DFT (r2SCAN) run on InGa3N2As2 (space group Cm), (010) surface plane, 9.0-Å-thick slab finished: E_vac − E_CBM = 4.4 eV
DFT-PBEsol run on YB6 (space group Pm-3m), (110) surface, 5.8 Å film finished: surface energy γ = 2.9 J/m^2